Simulation summary

Calculations on ordered Si0.5Ge0.5O2 (#119) with PBE yield a G_H of 109.9 GPa, a Hill Young's modulus E_H of 278.8 GPa, a c11 of 373.3 GPa, a c12 of 103.3 GPa and a c13 of 138.9 GPa.

With PBE, we obtain for MoCr2Tl12 (Cm) a cell volume per atom of 26.9 Å^3/atom.